| Formula | Space group | Case | Functional | Cell volume per atom [Å³ per atom] |
|---|---|---|---|---|
| WTeSe | Pnma, No. 62 | NM calculation | HSE06+D3 | 22.1 |